Calculated properties

We ran PBE0-D3(BJ)//ωB97X-D3(BJ) on the gas-phase dissociative electron attachment e⁻ + AsH2(OtBu) → AsH(OtBu) + H⁻ (remark: not checked against measurements) and found that its thermodynamic threshold energy at 0 K is 2.21 eV.
We ran CCSD(T)//ωB97X-D3(BJ) on the gas-phase dissociative ionization e⁻ + ScCl2(NHMe) → ScCl(NHMe)⁺ + Cl + 2 e⁻ (remark: not checked against measurements) and found that its thermodynamic threshold energy at 0 K is 11.65 eV.
When e + WF₅(NCO) → F + WF₄(NCO)+ + 2e (dissociative ionization, gas phase) is calculated with ωB97M-V//ωB97X-D3(BJ) (remark: not checked against measurements), the thermodynamic threshold energy at 0 K is 13.19 eV.
We ran r2SCAN-D4//ωB97X-D3(BJ) on the gas-phase dissociative electron attachment e⁻ + InMe(dmae) → In(dmae) + CH3⁻ (dmae: 2-dimethylaminoethoxo) (remark: not checked against measurements) and found that its thermodynamic threshold energy at 0 K is 0.86 eV.
When the gas-phase ion-pair formation e⁻ + Zr(SMe)4 → Zr(SMe)3⁺ (rearranged) + SMe⁻ + e⁻ is calculated with r2SCAN-D4//ωB97X-D3(BJ) (remark: not checked against measurements), the thermodynamic threshold energy at 0 K is 8.12 eV.
When e + SnF(NH₂)₂ → F + Sn(NH₂)₂+ + 2e (dissociative ionization, gas phase) is calculated with PBE0-D3(BJ)//ωB97X-D3(BJ) (remark: not checked against measurements), the thermodynamic threshold energy at 0 K is 11.50 eV.
When the electron-induced dipolar dissociation of gaseous GeH(OH)₃ into H⁻ and Ge(OH)₃⁺ is calculated with CCSD(T)//ωB97X-D3(BJ) (remark: not checked against measurements), the thermodynamic threshold energy at 0 K is 10.50 eV.
We ran ωB97M-V//ωB97X-D3(BJ) on the gas-phase dissociative electron attachment e⁻ + HNsBu2 → CH3CH2CH(CH3)NHC(CH3)CH2CH3 + H⁻ (parent molecule: di-sec-butylamine) (remark: not checked against measurements) and found that its thermodynamic threshold energy at 0 K is 3.04 eV.
We ran B2GP-PLYP-D3(BJ)//ωB97X-D3(BJ) on the gas-phase dissociative ionization e⁻ + HfCl2(NMe2)2 → HfCl(NMe2)2 + Cl⁺ + 2 e⁻ (remark: not checked against measurements) and found that its thermodynamic threshold energy at 0 K is 18.42 eV.
When the gas-phase dissociative ionization e⁻ + InMe2(OH) → InMe2 + OH⁺ + 2 e⁻ is calculated with ωB97M-V//ωB97X-D3(BJ) (remark: not checked against measurements), the thermodynamic threshold energy at 0 K is 16.97 eV.
We ran r2SCAN-D4//ωB97X-D3(BJ) on dissociative electron attachment to gas-phase CrF₅ yielding F⁻ and CrF₄ (remark: not checked against measurements) and found that its thermodynamic threshold energy at 0 K is -1.27 eV.
We ran ωB97M-V//ωB97X-D3(BJ) on the gas-phase dissociative ionization e⁻ + SiH2(SMe) → SiH(SMe)⁺ + H + 2 e⁻ (remark: not checked against measurements) and found that its thermodynamic threshold energy at 0 K is 10.64 eV.
When the gas-phase dissociative ionization e⁻ + RhF2Cl → RhF2⁺ + Cl + 2 e⁻ is calculated with PBE0-D3(BJ)//ωB97X-D3(BJ) (remark: not checked against measurements), the thermodynamic threshold energy at 0 K is 12.78 eV.
We ran PBE0-D3(BJ)//ωB97X-D3(BJ) on the gas-phase reaction e + MnI(CO)₃ → Mn(CO)₃ + I⁺ + 2e (remark: not checked against measurements; includes a large, rough spin-orbit shift; a ground state's spin is unsure) and found that its thermodynamic threshold energy at 0 K is 13.08 eV.
We ran PBE0-D3(BJ)//ωB97X-D3(BJ) on the gas-phase dissociative ionization e⁻ + OsO2Cl → OsOCl + O⁺ + 2 e⁻ (remark: not checked against measurements; includes a large, rough spin-orbit shift) and found that its thermodynamic threshold energy at 0 K is 19.72 eV.
When the gas-phase dissociative ionization e⁻ + Hf(MeCp)Me(OMe) → Hf(MeCp)Me + OCH3⁺ (rearranged) + 2 e⁻ is calculated with B2GP-PLYP-D3(BJ)//ωB97X-D3(BJ) (remark: not checked against measurements), the thermodynamic threshold energy at 0 K is 12.56 eV.
When dissociative attachment of an electron to an isolated SnH₂(thf) molecule to give SnH(thf) and an atomic hydrogen anion (thf: tetrahydrofuran) is calculated with CCSD(T)//ωB97X-D3(BJ) (remark: not checked against measurements), the thermodynamic threshold energy at 0 K is 2.05 eV.
When the gas-phase dissociative electron attachment e⁻ + RhCp(NCMe) → Rh(NCMe)⁻ + Cp (NCMe: acetonitrile) is calculated with ωB97M-V//ωB97X-D3(BJ) (remark: not checked against measurements; a ground state's spin is unsure; spin-contaminated), the thermodynamic threshold energy at 0 K is 2.50 eV.
When the gas-phase dissociative ionization e⁻ + SiMe2(NH2) → SiMe(NH2)⁺ + CH3 + 2 e⁻ is calculated with PBE0-D3(BJ)//ωB97X-D3(BJ) (remark: not checked against measurements), the thermodynamic threshold energy at 0 K is 9.96 eV.
We ran B2GP-PLYP-D3(BJ)//ωB97X-D3(BJ) on the gas-phase dissociative electron attachment e⁻ + SiCl3(OCH2CF3) → SiCl2(OCH2CF3) + Cl⁻ (remark: not checked against measurements) and found that its thermodynamic threshold energy at 0 K is 1.20 eV.
When the gas-phase dissociative ionization e⁻ + Ru(Me-amd) → Ru⁺ + Me-amd + 2 e⁻ (Me-amd: N,N'-dimethylacetamidinato) is calculated with CCSD(T)//ωB97X-D3(BJ) (remark: not checked against measurements; a ground state's spin is unsure; an atom's spin-orbit lowering may be too small), the thermodynamic threshold energy at 0 K is 10.11 eV.
When the electron-impact fragmentation of FeO(OH)₂ gas into the positive ion FeO(OH)⁺ and the negative ion OH⁻ is calculated with PBE0-D3(BJ)//ωB97X-D3(BJ) (remark: not checked against measurements), the thermodynamic threshold energy at 0 K is 10.92 eV.
We ran r2SCAN-D4//ωB97X-D3(BJ) on the formation of the NO⁺/Ir(CO)₂⁻ ion pair in electron collisions with free Ir(CO)₂(NO) molecules (remark: not checked against measurements) and found that its thermodynamic threshold energy at 0 K is 9.92 eV.
We ran PBE0-D3(BJ)//ωB97X-D3(BJ) on the electron-induced dipolar dissociation of gaseous InCl₂(NiPr₂) into Cl⁻ and InCl(NiPr₂)⁺ (remark: not checked against measurements) and found that its thermodynamic threshold energy at 0 K is 6.85 eV.
When the gas-phase dissociative electron attachment e⁻ + IrO2F2 → IrO2F⁻ + F is calculated with r2SCAN-D4//ωB97X-D3(BJ) (remark: not checked against measurements), the thermodynamic threshold energy at 0 K is 0.01 eV.
When the gas-phase dissociative electron attachment e⁻ + TiCp2Me2 → TiCp2Me + CH3⁻ is calculated with r2SCAN-D4//ωB97X-D3(BJ) (remark: not checked against measurements), the thermodynamic threshold energy at 0 K is 1.81 eV.
We ran r2SCAN-D4//ωB97X-D3(BJ) on the gas-phase dissociative electron attachment e⁻ + SnH2(NCMe) → SnH(NCMe)⁻ (as loosely held pieces) + H (NCMe: acetonitrile) (remark: not checked against measurements) and found that its thermodynamic threshold energy at 0 K is 1.44 eV.
We ran r2SCAN-D4//ωB97X-D3(BJ) on the gas-phase dissociative ionization e⁻ + IrCp(N2) → Ir(N2) + Cp⁺ + 2 e⁻ (remark: not checked against measurements) and found that its thermodynamic threshold energy at 0 K is 11.77 eV.
When the gas-phase ion-pair formation e⁻ + ReO(NH2) → Re(NH2)⁺ + O⁻ + e⁻ is calculated with PBE0-D3(BJ)//ωB97X-D3(BJ) (remark: not checked against measurements), the thermodynamic threshold energy at 0 K is 12.34 eV.
When the gas-phase DEA reaction SiHF₂I + e⁻ → SiHF₂⁻ + I is calculated with CCSD(T)//ωB97X-D3(BJ) (remark: not checked against measurements), the thermodynamic threshold energy at 0 K is 1.62 eV.
We ran PBE0-D3(BJ)//ωB97X-D3(BJ) on the gas-phase dissociative ionization e⁻ + PH2(NMe2) → PH(NMe2) + H⁺ + 2 e⁻ (remark: not checked against measurements) and found that its thermodynamic threshold energy at 0 K is 16.62 eV.
When the gas-phase DEA reaction WCl₅(NH₂) + e⁻ → WCl₄(NH₂)⁻ + Cl is calculated with B2GP-PLYP-D3(BJ)//ωB97X-D3(BJ) (remark: not checked against measurements), the thermodynamic threshold energy at 0 K is -0.73 eV.